a single Sb adatom on Zn(0001) by r2SCAN+rVV10 → distance to the nearest Zn atom (at its lowest site) 2.62 Å, height above the clean surface's outermost atom (at its lowest site) 2.11 Å, Bader charge (at its lowest site) -0.27 e, magnitude of its Hirshfeld spin moment (at its lowest site) 0.00 μB
one F adatom on adsorbate-free wurtzite ZnO(10-10) by r2SCAN+rVV10 (remark: may depend on the cell and k-mesh) → distance to the nearest Zn atom (at its lowest site) 1.99 Å, height above the clean surface's outermost atom (at its lowest site) 1.36 Å, Bader charge (at its lowest site) -0.76 e, magnitude of its Hirshfeld spin moment (at its lowest site) 0.00 μB